DFT results

crystal, space group, case, functional, remark, A_iso(¹³C) [MHz], ¹³C anisotropic hyperfine parameter b (A∥ = a + 2b) [MHz], local spin population from Voronoi analysis [electrons]
4H-SiC, P63mc, "Ga on Si's site next to Mg on Si's site, 4H polytype, charge -1, spin 1, on the hexagonal site of Si and the quasi-cubic site of Si, about C1 symmetry, nucleus: C with 2 Si at 1.81 to 1.82 Å, 1 Ga at 1.98 Å and 1 Mg at 2.11 Å, with the most spin", DD-PBE0 on HSE06 geometries, the ground state is unsure, 19.3, 24.7, 0.531
cubic diamond (carbon), -, "point defect Nb(C), charge -1, spin 1, about Td symmetry, nucleus: C with 4 C at 1.52 to 1.54 Å, 5.07 Å from the atom with the most spin, mean of 12 alike", PBEsol on HSE06 geometries, -, 2.01, 0.09, 0.002